## baddeleyite-type hafnium dioxide, S-on-O substitution (SO), on the O site with 3 Hf neighbours at a mean 2.08 Å, net spin 0 μB at charge +6 and 1 μB at charge +5, in a metastable form at charge +5
HSE06 results
remark: it has rearranged away from the named sites; the same atoms are lower as another defect; one charge is never the lowest (negative U); an unsure charge correction; such energies were too low in their lab check
E_em for electron capture at q = +6 (vertical, if radiative): 1.27 eV
vertical photoionization energy for electron emission from charge state +5: 5.59 eV